Computed values

A zinc dopant on an aluminum site neighboring hydrogen in an interstitial position in AlN (charge -1, spin 1/2, about Cs symmetry, nucleus: Al with 4 N at 1.88 to 1.91 Å and 1 H at 1.96 Å, 1.96 Å from the atom with the most spin, mean of 2 alike) was studied in DD-PBE0 on HSE06 geometries (remark: this charge is never the stable one; the isotropic part lacks core polarization), where its isotropic ²⁷Al HFCC equals -15.0 MHz and its axial part b of the aluminum-27 hyperfine interaction (A∥ = A_iso + 2b) equals 1.54 MHz.